DFT results

Formula & System & Theory & Remark & Direct multiphonon capture cross-section at 300 K (electron capture at charge +1) [cm²] & Direct multiphonon capture cross-section at 150 K (electron capture at charge +1) [cm²] & Direct multiphonon capture cross-section at 450 K (electron capture at charge +1) [cm²] & Direct multiphonon capture coefficient at 300 K (electron capture at charge +1) [cm³/s] & Activation energy of the capture cross-section near 300 K (electron capture at charge +1) [eV] \\
\hline
4H-SiC & Fe interstitial (Feᵢ), net spin 3 μB at charge +1 and 2 μB at charge 0, in a metastable form at charge 0 & HSE06 + one-dimensional multiphonon theory & other routes probably dominate; depends on where the coupling is taken; such values missed their lab check badly, and real capture can be far faster & 1e-18 & 1.4e-18 & 1.1e-18 & 2e-11 & 0.00 \\